Calculated properties

At the optB88-vdW level, ZrTiB (#8) (remark: doubtful: it includes the strain energy of another functional's geometry) shows an excess enthalpy over a mechanical mixture of C2/m Zr2B and C2/m Ti2B of 49.91 meV per atom.